First-principles data

* InCu2SeS2(0 1 0) (Cc), film 11.6 angstroms in thickness: DFT (r2SCAN) surface energy 0.57 J/m2
* Pt5Ta (Cmmm): r2SCAN+SOC (remark: doubtful: it includes the strain energy of another functional's geometry) formation energy -0.54 eV/atom
* GaCoRhFe(1 1 0) (F-43m), film 6.2 angstroms in thickness: DFT (PBEsol) surface energy 2.14 J/m2
* AlCu2Co2 (I4/mmm): hybrid DFT (HSE06) (remark: doubtful: the run may have ended in a false, metastable or unconverged electronic or spin state) magnetic moment 0.62 μB/atom
* AgPdPt2Sc4 (R-3m), Zr_Sc (8-fold site), 1 of 16 replaced: r2SCAN+SOC density of states within about 0.4 eV of the Fermi level 0.644 states/eV per atom
* AlGaTa4C2 (P-6m2): DFT (r2SCAN) density of states within about 0.4 eV of the Fermi level 0.314 states/eV per atom
* GaFe4Ti5 (P4/mmm): SevenNet-0 (machine-learned potential) formation energy -0.47 eV/atom
* AlCu2Ag(1 0 0) (Pmmn), film 8.6 angstroms in thickness: DFT (r2SCAN) mean distance to the nearest neighbour 2.588 Å, distance between the film's outermost nuclei 6.644 Å, shortest distance between two atoms 2.540 Å
* UKF6(11-20) (R-3), film 3.8 angstroms in thickness: LDA+U largest spin moment on one atom 0.838 μB
* CoB(1 1 0) (I41/amd), film 6.2 angstroms in thickness: DFT (r2SCAN) mean distance to the nearest neighbour 1.903 Å, distance between the film's outermost nuclei 4.989 Å, shortest distance between two atoms 1.763 Å
* Ti5C4O (R-3m), neutral V_C (site 1 of 2), relative to the pure elements, supercell of 40 atoms: PET-OMat-S (machine-learned potential) formation energy 1.59 eV
* Ni6Sc2Si(0001) (P-3m1), film 21.2 angstroms in thickness: DFT-LDA work function 4.85 eV
* Hf3S4Te2 (P-3m1), neutral Te vacancy, 36-atom cell, from the pure elements: rVV10 formation energy 2.70 eV
* Rb5H3Cl2(0 1 0) (C2/m), film 4.3 angstroms in thickness: DFT (PBEsol) (remark: doubtful: the cells may differ in a second way, such as a distortion that only some of them made, so their differences needn't come from the stated change) calculated smallest direct gap 2.958 eV
* IrV6Ge (Pm-3): DFT-LDA density of states within about 0.4 eV of the Fermi level 1.071 states/eV per atom
* CuRu2Nb (P4/mmm), neutral V_Ru, relative to the pure elements, supercell of 32 atoms: hybrid DFT (HSE06) (remark: doubtful: it includes the strain energy of another functional's geometry) formation energy 1.74 eV
* Hf2S3 (C2/m), (010) surface, 15.9 Å film: WC work function 3.98 eV
* W2HfO8 (P-3m1), isolated sheet, 3L: PET-OMat-S+D3(BJ) (machine-learned potential) cleavage energy 0.42 J/m2
* Ga3VTi4(1 0 0) (I4/mcm), film 10.0 angstroms in thickness: DFT (r2SCAN) (remark: doubtful) density of states within about 0.2 eV of the Fermi level 0.682 states/eV per atom, spin polarisation near the Fermi level 3.52 %, largest spin moment on one atom 1.215 μB
* Hg2MgSTe2 (Cm), neutral Hg_Mg, relative to the pure elements, supercell of 36 atoms: hybrid DFT (HSE06) formation energy 1.79 eV
* Ni2Co6Fe, slab model of the (001) surface, ca. 10 Å thick, in the ordered crystal's own setting, outermost Co sites occupied by Pt: hybrid DFT (HSE06) magnetic moment 1.52 μB/atom
* SnZr4C2Se (P-6m2), neutral Se_C, 32 atoms/cell: BEEF-vdW (remark: doubtful) density of states within about 0.4 eV of the Fermi level 0.340 states/eV per atom
* Al3CuLa3Si2 (P31m): vdW-DF-cx density of states within about 0.4 eV of the Fermi level 0.469 states/eV per atom
* TiVGe (Pnma), (001) surface, 4.0 Å film: DFT (r2SCAN) mean distance to the nearest neighbour 2.534 Å, distance between the film's outermost nuclei 2.662 Å, shortest distance between two atoms 2.451 Å